We ran GGA-PBEsol on the band of the bend of OH bonded to two Hf (mixed with the Hf-O stretch of OH bonded to two Hf; the lower in wavenumber of 2 such; one mode per cell) at the reacting site after the step Hf-O-H* + HfCl4 → Hf-O-HfCl3* + HCl (earlier: HfCl4 binds at O-H and loses Cl as HCl, then H2O replaces the grafted group's Cl with OH, releasing HCl (three times)) on α-cristobalite SiO2(101) with 4.9 single silanols per nm² (1.6 nm² cell) (remark: not checked against measurements; the product may have lower forms; rough, from few k-points) and found that its IR intensity per cell summed over both in-plane directions is 90 km/mol.
When the band of the Si-H stretch of SiH bonded to three Si (mixed with the Ge-H stretch of GeH3 bonded to Si; 2 modes per cell) at the reacting site before the step GeH3* → GeH* + H2(g) (at two bonded surface atoms (Si-GeH3 and Si-H)) on Si(110) slab with H atoms on the remaining surface sites (slab model with a cell area of 1.3 nm²) is calculated with r²SCAN+rVV10 (remark: not checked against measurements; this method's intensities are noisy on Si and Ge, and weak ones by twofold or more), the absolute IR intensity A per cell (E-field perpendicular to the surface) is 7.0 km/mol.